Simulation summary

the gas-phase reaction YCl3(py) → YCl3 + pyridine, py: pyridine / PBE0-D3(BJ) / r(Y-N), leaving ligand, reactant geometry: 2.395 Å / Σ(Wiberg-Mayer bond orders) to the leaving ligand: 0.41 / relaxed stretching force constant of the bond being broken: 105 N/m / net Bader charge on the leaving group in the reactant: 0.09 e / electronic dissociation energy to unrelaxed fragments: 169 kJ/mol
the gas-phase reaction Y(NEtMe)3 → Y(NEtMe)2 + NEtMe / PBE0-D3(BJ) / r(Y-N), leaving ligand, reactant geometry: 2.161 Å / Σ(Wiberg-Mayer bond orders) to the leaving ligand: 0.87 / relaxed stretching force constant of the bond being broken: 210 N/m / net Bader charge on the leaving group in the reactant: -0.69 e / electronic dissociation energy to unrelaxed fragments: 351 kJ/mol